With EAM (force field), we obtain for Zr4CoPt (space group I422) a lowest optical phonon frequency at Γ (imaginary shown as negative) of 78.58 1/cm.